Calculated properties

Crystal & Space group & Functional & ΔH$_{f}$ [eV per atom] \\
\hline
MnPd2O6 & Pm & r2SCAN+U & -0.9 \\
monoclinic LiAsTeS & Cm, #8 & r2SCAN+D4 & -0.6 \\